First-principles data

| crystal | space group | case | method | remark | result |
|---|---|---|---|---|---|
| bare β-Ga2O3(010) | - | surface Ga atom (bonded to 3 O, and to N of the adsorbate; level with the adsorbate-free surface's top heavy atom; Ga-O 1.78 to 1.88 Å, Ga-adsorbate N 2.05 Å) beside reacted SiMe2(NMe2)2 (split into C4H12NSi (on Ga and O) and C2H6N (on Ga)), coverage 0.73 per nm² | HSE06 ΔSCF on r²SCAN+rVV10 geometries | its lab check passed, but had no case like this; the surface is metastable, as it has a lower form; its calibration, in a metal, may not carry over; other products may be lower | Ga 2p3/2 binding energy (referenced to the vacuum level of the adsorbate-free surface, calibrated to one measured line) 1123.00 eV |
| cobalt disilicide | Fm$\bar{3}$m, no. 225 | randomly placed Sn atoms on Si sites, concentration 4% on the silicon sublattice, 2.9 per 100 sites overall | r²SCAN on PBEsol geometries | - | estimated relative weight of Co states in the Fermi-level PDOS 77 %; estimated relative weight of Si states in the Fermi-level PDOS 20 %; estimated relative weight of Sn states in the Fermi-level PDOS 3 % |
| niobium | Im$\bar{3}$m, no. 229 | dissolved Y | r²SCAN | this method missed its lab check on differences between solutes | activation energy for vacancy-mediated diffusion at equilibrium, referenced to the most stable site 2.74 eV |
| 2H-molybdenum ditelluride | - | rhodium-on-molybdenum substitution | DD-RSH-CAM | a further charge may be stable | lowest charge state that is stable -1 e |
| 4H-SiC | P63mc | interstitial Rh, 4H polytype, charge +3, atom: Si with 4 C at 1.76 to 2.01 Å and 1 Rh at 2.18 Å, 2.2 Å from the defect | HSE06 ΔSCF on r²SCAN geometries | such values missed their lab check; the frozen core may make Si's shifts 10 to 20% too large | ΔE$_{B}$(Si 2p) relative to the same site in the perfect lattice 2.09 eV; ΔE$_{B}$(Si 2p) relative to the perfect-crystal Si site average 2.11 eV |
| the reaction Ti(NH3)CpCl* → Ti(NH2)CpCl* + H* on N/Ti-terminated TiN(100) | - | - | RPBE//rev-vdW-DF2 | - | forward activation barrier from the adsorbed reactant 0.52 eV |
| the reaction Al(CH3)2Cl* → Al(CH3)Cl* + CH3* on Al-terminated γ-TiAl(110) precovered with 7.3 Br per nm² | - | 1.37 nm² cell | harmonic transition-state theory on rev-vdW-DF2 | this method missed its lab check on clean surfaces' barriers; the surface itself rearranges; the layer has a lower arrangement that the search missed; the barrier may be too high, as the path starts above the reactants' lowest state; may include a further rebuilding of the surface; may be too fast, as any rise to the separated fragments isn't counted | log10 of the rate constant of the forward reaction in s⁻¹ at 200 °C 2.3; log10 of the rate constant of the forward reaction in s⁻¹ at 300 °C 3.8; log10 of the rate constant of the forward reaction in s⁻¹ at 400 °C 4.9 |
| aqueous [Zr(C7H4O3)(H2O)6]²⁺ | - | square antiprismatic, singlet, ligand bound by 1 carboxyl O and 1 phenolic O; ligand, in any protonation state: salicylate | B3LYP-D4/C-PCM with no outer waters | - | bond length Zr–O(phenolic) 2.003 Å; length of the bond between Zr and the carboxyl O of the ligand 2.087 Å; shortest Zr–O$_{w}$ bond distance 2.251 Å; largest Zr–O$_{w}$ bond distance 2.359 Å |
| the gas-phase protolysis TaF5 + PH3 → Ta(PH2)F4 + HF | - | - | PW6B95-D3(BJ)//ωB97X-D3(BJ) | the same calculation in ωB97M-V missed its lab check on activation energies; the saddle lies below the separated products | enthalpic barrier at 298 K from infinitely separated reactants along the singlet reaction path 115.5 kJ mol⁻¹ |
| vitreous InGaZnO$_{4}$ | - | reaction Zn-O + NH3 → Zn-NH2 + H-O of one molecule with one Zn-O bond, one representative 1.97 Å bond forming angles of 92°, 115° and 139° at O, with 5 O ligands on the attacked Zn and 1 Zn and 3 In on the leaving O | r²SCAN on r²SCAN+rVV10 geometries | barely checked against measurements; a learned potential made the glass; other bonds change too; probably about 0.2 eV too low, to judge by coupled cluster on molecules; the search is unsure in glasses with a metal; includes the molecule's move from another atom, where it may react more easily; the attacked bond doesn't fully break | reaction barrier measured from the molecule's most stable state beside the bond 1.87 eV |
| reaction SiH4* + F* → SiH3* + HF* on Si-terminated IrSi(011) (axes b < a < c) precovered with 5.1 F per nm² | - | 1.57 nm² of surface per periodic cell | r²SCAN+rVV10//rev-vdW-DF2 | the same calculation in rev-vdW-DF2 missed its lab check on clean surfaces' barriers; the barrier may be too high, as the path starts above the reactants' lowest state; DFT didn't follow the whole path | reverse activation energy relative to the separately adsorbed products 2.30 eV |
| the gas-phase ion-pair formation e⁻ + RhCp(CO)(thf) → Rh(CO)(thf)⁺ + Cp⁻ + e⁻ | - | thf: tetrahydrofuran | PBE0-D3(BJ)//ωB97X-D3(BJ) | not checked against measurements; a ground state's spin is unsure | 0 K thermochemical threshold energy 7.70 eV |
| a-In-Ga-O (cation ratio In:Ga = 3:1) | - | In atom (bonded to 6 O; 3.66 Å from the defect) at interstitial H (charge -1; as H on metal; nearest metals In at 1.8 Å, In at 2.0 Å, Ga at 2.9 Å, In at 3.1 Å and In at 3.3 Å) | LAK on r²SCAN geometries | such values missed their lab check, which had only other elements; a learned potential made the glass; usually not the lowest form at this charge | ¹¹⁵In quadrupolar coupling constant C_Q 237 MHz |
| HfO2 | Pca21 | Si on Hf's site next to Ti on Hf's site, charge -3, spin 3/2, about C1 symmetry, nucleus: O with 3 Hf at 2.07 to 2.18 Å, 4.56 Å from the atom with the most spin | HSE06 | a state with opposed spins is lower; the ground state is unsure; the electron may be partly the host's own | N$_{p}$↑ − N$_{p}$↓ in the atom's PAW sphere 0.013 electrons |
| HZO | Pc, no. 7 | hydrogen interstitial defect next to a carbon-on-oxygen substitution, O site, CN = 2 Hf + 1 Zr, ⟨d⟩ = 2.11 Å, M = 1 μB (q = 0) and 0 μB (q = -1), metastable geometry for q = -1 | HSE06 | one charge is never the lowest (negative U) | configuration coordinate displacement ΔQ for the 0/-1 transition 2.68 amu^½ Å; max. atomic displacement, 0/-1 0.38 Å |
| bare Co(0001) | - | band of the skeletal bend at C bonded to two C, Co and N (the 3rd highest in wavenumber of 3 such; one mode per cell) at the reacting site after the step aniline → NHPh* + H* (aniline dissociates at a bond to H), 0.8 nm² cell | r²SCAN+rVV10 | such values missed their lab check in r2SCAN+rVV10; the product may have lower forms | harmonic vibrational wavenumber ν̃ 469 1/cm; harmonic frequency of the deuterated isotopologue (D replacing H) 420 1/cm |
| gallium arsenide | - | arsenic vacancy next to a gallium-on-arsenic antisite, charge -1, atom: Ga with 4 Ga at 2.34 to 2.42 Å, part of the defect | r²SCAN ΔSCF | such values missed their lab check, which had only other elements; one k-point can split like atoms by about 0.3 eV | binding-energy shift of the Ga 2p photoemission peak from its position in the defect-free material -1.80 eV; initial-state term of ΔE$_{B}$(Ga 2p) (defective minus perfect crystal) -1.41 eV; ΔE$_{B}$(Ga 2p) due to final-state effects (vs. the pristine host) -0.39 eV |
| titanium diboride | P6/mmm, no. 191 | cleavage on the (10-11) plane, AlB$_{2}$ type structure, separation across a 1.36 Å gap, B/B terminations | r²SCAN | - | tensile stress across the cleavage plane when rigidly opened by 1.05 Å 39.5 GPa; tensile stress across the cleavage plane when rigidly opened by 1.4 Å 23.6 GPa; tensile stress across the cleavage plane when rigidly opened by 1.9 Å 7.76 GPa; tensile stress across the cleavage plane when rigidly opened by 2.6 Å 2.12 GPa; tensile stress across the cleavage plane when rigidly opened by 3.6 Å 0.47 GPa |
| aluminum | Fm$\bar{3}$m, no. 225 | Ru-N pair (Ru on Al's site and interstitial N), 108-site supercell, pair separation 4.29 Å, 1 common host neighbor, N coordinated by 4 Al | RPBE on rescaled r²SCAN geometries | not checked against measurements; may not be converged with the k-mesh | binding energy E$_{b}$ (positive values indicate an attractive interaction) 0.022 eV |
| α-quartz SiO2 | P3221 | Hf on Si's site next to S on O's site, charge +1, spin 1/2, about C1 symmetry | r²SCAN on HSE06 geometries | - | total spin population on the Hf atoms -0.01 electrons; total spin population on the O atoms 0.15 electrons; total spin population on the S atoms 0.85 electrons; total spin population on the Si atoms 0.00 electrons |
| Sr$_{4}$Ti$_{3}$O$_{10}$ in the Ruddlesden-Popper structure with 1 substitutional Pb on the Sr sublattice per 2-formula-unit cell | - | relaxed to zero stress, space group P1, axes of the undistorted Ruddlesden-Popper cell, a ≤ b | PBEsol | not checked against measurements; the cell is polar, so this may be a frozen ferroelectric's response; includes local shifts around the defects | ionic polarisation (point-charge model, formal valences) 6.1 μC/cm² |
| monoclinic ZrO$_{2}$($\bar{1}$11) hydroxylated to 4.5 bridged OH groups/nm² | - | surface Zr atom (bonded to 6 O, and to Cl of the adsorbate; 1.5 Å below the adsorbate-free surface's top heavy atom) beside reacted SOCl2 (split into OS (on O and Zr), HCl (with H from the slab, on Zr) and Cl (on Zr)), adsorbed at a surface density of 0.75 × 10¹⁴ per cm² | HSE06 ΔSCF on r²SCAN+rVV10 geometries | its lab check passed, but had no case like this; other products may be lower; less sure for a transition metal in a compound | XPS chemical shift of Zr 3d5/2 from the substrate component 0.16 eV |
| TaN | P-6m2 | free-standing 1.3 nm thick (0001) film, 9 atomic layers, both faces Ta-terminated, with 6.7 N atoms/nm² adsorbed in an ordered layer on the top face, 300 K, current along [11-20] | RPBE on rescaled r²SCAN geometries | not checked against measurements; a slightly lower magnetic state may exist; for the clean film: functionals differ widely on its moments | ballistic conductance normalised by that of the bare film for the same transport direction 0.871 |
| Si-C bond oxidation in Si(OH)$_{2}$F-CH$_{3}$ (cluster model of a low-k organosilicate) by HO$_{2}$⁻, aqueous phase | - | reactants plus 3 explicit H2O, etchant conc. 1 M, multistep oxidative route | DLPNO-CCSD(T)/CBS//B3LYP-D4 plus ωB97M-V/SMD solvation | this method missed its lab check | Δ‡G at 25 °C (greatest increase from the reactants or any preceding local minimum) 104.3 kJ mol⁻¹; base-10 logarithm of the per-bond Eyring rate in s⁻¹ at 25 °C and an etchant concentration of 1 mol L⁻¹ -5.5 |